DFT results

DFT-PBEsol run on W5MoN6 (#156) finished: electronic density of states near the Fermi level (within about 0.4 eV) = 0.656 states/eV per atom
PET-OMAD-S+D3(BJ) (machine-learned potential) run on Cs4MgAsP (#160) finished: K_0 = 14 GPa
DFT-r2SCAN run on Ca2Y3S6 (C2/m), neutral Ca vacancy, 33-atom cell finished: electronic density of states near the Fermi level (within about 0.4 eV) = 0.161 states/eV per atom
LAK run on (1 0 0)-oriented SrCaGe surface (#129), 12.2 Å thin film finished: conduction band minimum below the vacuum level = 2.69 eV